Computed values

With r²SCAN, we obtain for Zn2AlPN4 (space group Aem2) an E_form of -0.83 eV/atom.
With r²SCAN, we obtain for Li3CaSbO5 (space group P-1) an E_form of -2.26 eV/atom.
With r²SCAN+rVV10, we obtain for ordered Mg0.2Zn0.8S (space group Cmc2_1) an E_form of -1.10 eV/atom.
Calculations on CsTiO(NO3)3 (space group P2_1) with r²SCAN yield an E_form of -1.12 eV/atom.